{"compound": "Pt5CaSi2", "space_group": "Immm", "method": "r²SCAN", "CIELAB lightness": 78, "CIELAB a*": 3, "colour coordinate b*": 0.00, "C* value in CIELAB color space": 3}
{"compound": "InCu2Ba", "space_group": "R-3m", "method": "r²SCAN", "CIELAB lightness": 80, "CIELAB a*": -1, "colour coordinate b*": 21, "C* value in CIELAB color space": 21}
{"compound": "ZrTe2 (zirconium ditelluride)", "space_group": "C2/m", "method": "r2SCAN+rVV10", "CIELAB lightness": 73, "CIELAB a*": 1, "colour coordinate b*": 11, "C* value in CIELAB color space": 11}
{"compound": "Zr4Se5S", "space_group": "C2/m", "method": "r²SCAN", "CIELAB lightness": 74, "CIELAB a*": 1, "colour coordinate b*": 8, "C* value in CIELAB color space": 8}
{"compound": "InBa4I2Br", "space_group": "P2/m", "method": "r2SCAN+rVV10", "CIELAB lightness": 56, "CIELAB a*": 0.00, "colour coordinate b*": 10, "C* value in CIELAB color space": 10}
{"compound": "SnPt8La2", "space_group": "Amm2", "method": "r²SCAN", "CIELAB lightness": 80, "CIELAB a*": 1, "colour coordinate b*": 5, "C* value in CIELAB color space": 5}
{"compound": "RhCaBN", "space_group": "P4/nmm", "method": "r²SCAN", "CIELAB lightness": 76, "CIELAB a*": 1, "colour coordinate b*": 1, "C* value in CIELAB color space": 2}
{"compound": "Sn2InPt2RuY3", "space_group": "Amm2", "method": "r²SCAN", "CIELAB lightness": 75, "CIELAB a*": -2, "colour coordinate b*": 0.00, "C* value in CIELAB color space": 2}